{"formula": "Ti5Si3", "sg": "P63/mcm", "case": "H trapped at a vacancy of Si, H next to 3 Ti", "xc": "RPBE on rescaled r²SCAN geometries", "remark": "not checked against measurements", "interstitial H–vacancy binding energy without zero-point correction (positive = attractive) [eV]": 0.39, "E_b(H–vacancy) for interstitial H (positive = bound, incl. r²SCAN ZPE) [eV]": 0.33}